{"formula": "Mg2PdAu3Zn10", "sg": "Cm", "xc": "DFT-PBEsol", "density of states within about 0.4 eV of the Fermi energy [states/eV per atom]": 0.279}
{"formula": "CuMnSc2Si4", "sg": "Amm2", "xc": "DFT-PBEsol", "atomic volume [Å3/atom]": 14.2}
{"formula": "Pt4Fe5", "sg": "I4/mmm", "case": "FM ordering", "xc": "TM", "magnetic moment per atom [μB per atom]": 1.74}
{"formula": "RuCu3Ga5", "sg": "I-4m2", "case": "at 10 GPa", "xc": "DFT-PBEsol", "atomic volume [Å3/atom]": 14.3}
{"formula": "ordered PbCdSe0.5Te1.5", "sg": "I4/mmm", "xc": "PET-MAD-S 1.6 (machine-learned potential)", "remark": "without LO-TO splitting", "maximum zone-center phonon frequency (no LO-TO splitting) [cm-1]": 120}
{"formula": "S", "sg": "Cmcm", "xc": "HSE06+BSE", "median photon energy of the optical transitions [eV]": 2.899}
{"formula": "Ti2WV3C6", "sg": "C2/m", "xc": "TASK", "calculated bandgap [eV]": 0.00}
{"formula": "Na4Y2ScInS8", "sg": "C2/m", "case": "+2% biaxial strain in the (100) plane", "xc": "Hartree-Fock", "median photon energy of the optical transitions [eV]": 13.68}
{"formula": "C2H6N10O2", "sg": "P-1", "case": "under 3 GPa pressure", "xc": "DD-r2SCANH", "calculated smallest direct gap [eV]": 5.980}
{"formula": "Ga6P2AsSb3", "sg": "P3m1", "xc": "r2SCAN0", "remark": "doubtful", "calculated bandgap [eV]": 0.63}
{"formula": "InTiSc2", "sg": "P4/mmm", "case": "cell parameters taken from Sc2ZrIn", "xc": "DFT-HSE06", "Debye temperature ΘD from the average sound velocity [K]": 315.7}
{"formula": "La2Ba2O5", "sg": "P4/mmm", "xc": "MACE-MPA-0 (machine-learned potential)", "remark": "doubtful: the cell is unstable against strain in DFT", "elastic tensor component C11 [GPa]": 96.42, "elastic tensor component C12 [GPa]": 129.5, "elastic tensor component C13 [GPa]": 59.12, "elastic tensor component C33 [GPa]": 84.78, "elastic tensor component C44 [GPa]": 16.93}
{"formula": "ordered AlP0.875As0.125", "sg": "Fmm2", "case": "cell parameters taken from Ga8P7As", "xc": "DFT-r2SCAN", "hole eff. mass (directional harmonic avg.) [m_e]": 0.357}
{"formula": "SnCo2Ni5", "sg": "I4/mmm", "xc": "DFT-HSE06", "atomic volume [Å3/atom]": 12.1}
{"formula": "Pt2ZrSe6", "sg": "C2/m", "case": "(001) plane strained biaxially by -1.2%", "xc": "PET-MAD-S 1.6+D3(BJ) (machine-learned potential)", "atomic volume [Å3/atom]": 22.2}
{"formula": "HgCoC4N4Se4", "sg": "I-4", "xc": "DFT-HSE06", "effective mass of electrons [m_e]": 7.41}
{"formula": "LaFCl2", "sg": "R3m", "case": "+1% uniaxial strain along [1-100]", "xc": "DFT-PBEsol", "calculated smallest direct gap [eV]": 4.203}
{"formula": "Zr2MnCu", "sg": "Immm", "case": "+3% biaxial strain in the (001) plane", "xc": "DFT-r2SCAN", "atomic volume [Å3/atom]": 17.2}
{"formula": "In8CuPdNi2", "sg": "P422", "xc": "DFT-r2SCAN", "calculated density [g/cm³]": 8.719, "⟨dNN⟩ [Å]": 2.709, "length of lattice vector a [Å]": 6.535, "c-axis length [Å]": 5.378, "mean bond length between the Pd site and its 10 nearest neighbours [Å]": 2.815}
{"formula": "Al4CuNi2", "sg": "R-3m", "xc": "MACE-MPA-0 (machine-learned potential)", "lowest Γ-point phonon frequency excluding acoustic modes (imaginary reported as negative) [cm-1]": 117.1}
{"formula": "Cd5Au", "sg": "P2_1/m", "xc": "DFT-r2SCAN", "mean bond length between the Cd site and its 12 nearest neighbours [Å]": 3.119}
{"formula": "Cu3Mo4", "sg": "Fmmm", "case": "+2.4% [001] uniaxial strain", "xc": "PET-OMAD-S (machine-learned potential)", "strain energy [meV atom⁻¹]": 4.506, "uniaxial normal stress (compression negative) [GPa]": 4.385}
{"formula": "ordered TiFeRhGa0.5Al0.5", "sg": "P-4m2", "xc": "BEEF-vdW", "atomic volume [Å3/atom]": 13.4}
{"formula": "ordered Hf0.5Zr0.5", "sg": "P-6m2", "case": "+3% biaxial strain in (0001), no Poisson relaxation", "xc": "DFT (LDA)", "lowest Γ-point phonon frequency excluding acoustic modes (imaginary reported as negative) [cm-1]": 78.34}